bct Sn (I4/mmm), (001) surface, 11.8 Å film by PBEsol => computed band gap 0.0 eV; vs experiment: bulk Sn (α): band gap = 0.0 eV (0 K, direct)